Simulation summary

compound & space group & functional & result \\
\hline
Ba4AgAuI2 & P2/m & r2SCAN+rVV10 & ε″ (interband, 0.5 eV) 48; ε″ (interband, 0.75 eV) 27; ε″ (interband, 1 eV) 12; ε″ (interband, 1.25 eV) 3.5; ε″ (interband, 1.5 eV) 3.9; ε″ (interband, 2 eV) 4.2 \\
monoclinic C5H5NO3S & P21/c, no. 14 & r2SCAN+rVV10 & average atomic basin volume of carbon from Bader analysis 9.8 Å3; average atomic basin volume of hydrogen from Bader analysis 4.4 Å3; average atomic basin volume of oxygen from Bader analysis 17.3 Å3; average atomic basin volume of nitrogen from Bader analysis 13.2 Å3; average atomic basin volume of sulfur from Bader analysis 5.0 Å3 \\